Crystal; System; Method; Remark; Result
a 6-atom Ag cluster on bare β-Mo2N(001); lowest flat-lying form; GGA-PBEsol; -; "r_min(Ag-Ag) within the cluster 2.65 Å; shortest bond length to surface N 2.43 Å; total Bader charge of the cluster -1.13 e; μ_spin(cluster), Hirshfeld 0.0 μ_B; cluster adhesion energy referenced to the unrelaxed gas-phase cluster in its supported shape (positive means bound) 9.64 eV"
a 6-atom Ag cluster on monolayer h-BN; lowest flat-lying form; r2SCAN+rVV10; -; "r_min(Ag-Ag) within the cluster 2.65 Å; shortest bond length to surface N 3.10 Å; total Bader charge of the cluster 0.06 e; μ_spin(cluster), Hirshfeld 0.0 μ_B; cluster adhesion energy referenced to the unrelaxed gas-phase cluster in its supported shape (positive means bound) 1.12 eV"
a 6-atom Ag cluster on Cu(111); lowest heaped or upright form; r2SCAN+rVV10; -; "r_min(Ag-Ag) within the cluster 2.71 Å; shortest bond length to surface Cu 2.51 Å; total Bader charge of the cluster -0.12 e; μ_spin(cluster), Hirshfeld 0.0 μ_B; cluster adhesion energy referenced to the unrelaxed gas-phase cluster in its supported shape (positive means bound) 8.17 eV"
NiAl(110)-supported Ag_4 cluster (bare support); most stable 3D or vertical isomer; r2SCAN+rVV10; -; "r_min(Ag-Ag) within the cluster 2.71 Å; shortest bond length to surface Ni 2.58 Å; total Bader charge of the cluster -0.64 e; μ_spin(cluster), Hirshfeld 0.0 μ_B; cluster adhesion energy referenced to the unrelaxed gas-phase cluster in its supported shape (positive means bound) 7.01 eV"
a 4-atom Ag cluster on bare GaN(10-10); lowest heaped or upright form; r2SCAN+rVV10; -; "r_min(Ag-Ag) within the cluster 2.59 Å; shortest bond length to surface N 2.16 Å; total Bader charge of the cluster 0.20 e; μ_spin(cluster), Hirshfeld 0.0 μ_B; cluster adhesion energy referenced to the unrelaxed gas-phase cluster in its supported shape (positive means bound) 4.19 eV"
6-atom silver cluster supported on bare β-Si3N4(0001); most stable 3D or vertical isomer; r2SCAN+rVV10; the surface is metastable, as it has a lower form; "r_min(Ag-Ag) within the cluster 2.70 Å; shortest bond length to surface N 2.19 Å; total Bader charge of the cluster 1.18 e; μ_spin(cluster), Hirshfeld 0.0 μ_B; cluster adhesion energy referenced to the unrelaxed gas-phase cluster in its supported shape (positive means bound) 10.44 eV"
4-atom Ag cluster on bare Ti-terminated TiN(111); most stable 3D or vertical isomer; GGA-PBEsol; "the program warned about an electronic state; the slab's magnetism may be an artefact"; "r_min(Ag-Ag) within the cluster 2.73 Å; shortest bond length to surface Ti 2.74 Å; total Bader charge of the cluster -1.79 e; μ_spin(cluster), Hirshfeld 0.0 μ_B; cluster adhesion energy referenced to the unrelaxed gas-phase cluster in its supported shape (positive means bound) 8.05 eV"
Ag_3 cluster supported on a MoS2 monolayer; most stable 3D or vertical isomer; r2SCAN+rVV10; the program warned about an electronic state; "r_min(Ag-Ag) within the cluster 2.60 Å; shortest bond length to surface S 2.48 Å; total Bader charge of the cluster 0.48 e; μ_spin(cluster), Hirshfeld 0.2 μ_B; cluster adhesion energy referenced to the unrelaxed gas-phase cluster in its supported shape (positive means bound) 1.88 eV"